With r2SCAN ΔSCF on r2SCAN+rVV10 geometries, we obtain for a surface Mg atom (bonded to 5 O, and to Br of the adsorbate; 0.1 Å above the adsorbate-free surface's top heavy atom) beside reacted HBr (split into Br (on Mg) and H (on O)) on bare MgO(100) (coverage 0.71 per nm²) (remark: its lab check passed, but had no case like this; other products may be lower) a Mg 2p3/2 relative binding energy (substrate line set to zero) of 0.71 eV, an initial-state contribution to the substrate-referenced magnesium 2p3/2 binding-energy shift of 0.56 eV and a Mg 2p3/2 final-state shift vs. the substrate line of 0.15 eV.